Compound & Case & Functional & Remark & Result \\
\hline
(2×2)-O/Ru(0001) (0.25 ML, hcp hollow) & surface Ru atom (bonded to H and 9 Ru; 1.2 Å below the adsorbate-free surface's top heavy atom) beside the adsorbed product of the step N2H4 → NHNH2* + H* (N2H4 dissociates at a bond to H), adsorbed at an areal density of 0.99/nm² & r2SCAN ΔSCF on r2SCAN+rVV10 geometries & the product may have lower forms & core-level Ru 3d5/2 binding energy (from the Fermi level, calibrated to one measured line) 279.52 eV; core-level Ru 3d5/2 binding-energy shift (relative to the substrate's own line) -0.47 eV; initial-state part of the Ru 3d5/2 shift (relative to the substrate's own line) -0.39 eV; final-state (screening) part of the Ru 3d5/2 shift (relative to the substrate's own line) -0.08 eV \\
clean RuAl(110) & surface Ru atom (bonded to 6 Al and 4 Ru, and to O of the adsorbate; 0.2 Å above the adsorbate-free surface's top heavy atom; one of 2 alike) beside intact adsorbed O2, adsorbed at an areal density of 1.00/nm² & r2SCAN ΔSCF on r2SCAN+rVV10 geometries & its lab check passed, but had no case like this; its calibration, in a metal, may not carry over; at best metastable, as a reacted form is lower & core-level Ru 3d5/2 binding energy (from the Fermi level, calibrated to one measured line) 279.29 eV \\